* ReMoO6 (P4mm, tetragonal): rSCAN (remark: doubtful: it includes the strain energy of another functional's geometry) ΔE vs. P4212 order -6.306 meV atom⁻¹